Simulation summary

Compound & Symmetry & System & Method & Remark & Result \\
\hline
lanthanum gold zinc phosphide LaAuZnP$_2$ & P3m1 & - & hybrid DFT (HSE06) & doubtful: the cell is unstable against strain in DFT & stiffness matrix element C11 165.7 GPa; stiffness matrix element C12 49.42 GPa; stiffness matrix element C13 47.07 GPa; stiffness matrix element C33 153.6 GPa; stiffness matrix element C44 -4.43 GPa \\
ScInS2 & P63/mmc & - & DFT (LDA) & doubtful: it includes the strain energy of another functional's geometry & E$_f$ -1.4 eV atom⁻¹ \\
Ag2CdGeSe2Te2 & C2 & +1% uniaxial strain along [010], other dimensions held & M06-SX & - & calculated lowest direct bandgap 0.833 eV \\
ordered In$_{0.5}$Al$_{0.5}$P$_{0.5}$As$_{0.5}$ & P3m1 & +4.5% shear deformation between [1$\bar{1}$00] and [0001] & DFT (r2SCAN) & - & average nearest-neighbour interatomic distance 2.457 angstrom; minimum distance from In to its nearest neighbors 2.522 angstrom; largest In–ligand distance in the first coordination shell 2.645 angstrom \\
ordered InP$_{0.8}$Sb$_{0.2}$ & Cm & - & evGW0@r2SCAN & - & calculated E$_{gap}$ 0.8 eV \\
ordered Zr$_{0.5}$Hf$_{0.5}$GeO$_4$ & Immm & pressure: 5 GPa & SG4 & - & calculated lowest direct bandgap 1.586 eV \\
C1 Ge4 Si1 Sn2 & Fmm2 & - & SevenNet-0 (machine-learned potential) & doubtful: it relaxed to a cell whose proportions differ from the given one's by over 8% & atomic volume 22 A^3/atom \\
cesium bismuth fluoride Cs$_2$BiF$_6$ & P$\bar{3}$m1 & - & DFT-PBEsol & - & stiffness matrix element C44 10.40 GPa; VRH Poisson's ratio 0.305; polycrystalline P-wave velocity 2.499 km/s; polycrystalline transverse sound velocity 1.323 km/s; elastic Debye temperature θ$_D$ 161.4 K \\
BePb3Sn2Te6 & C2/m & - & DFT (r2SCAN) & - & calculated lowest direct bandgap 0.387 eV \\
zirconium aluminum carbide Zr$_2$AlC & R3m & - & SevenNet-0 (machine-learned potential) & without LO-TO splitting & top zone-centre optical mode 487 1/cm \\
yttrium scandium indium nitride YScIn$_2$N$_4$ & P2/m & - & WC & doubtful & hole effective mass (harmonic mean over directions) 0.419 m0 \\
Be2SnSiP4 & I-4 & +3% biaxial strain in the (001) plane, other dimensions held & DFT (r2SCAN) & - & wavenumber of the lowest-lying optical phonon at the Brillouin zone centre (negative if imaginary) 142.8 1/cm; mean high-frequency relative permittivity 9.315; long-wavelength index of refraction (isotropic average) 3.052 \\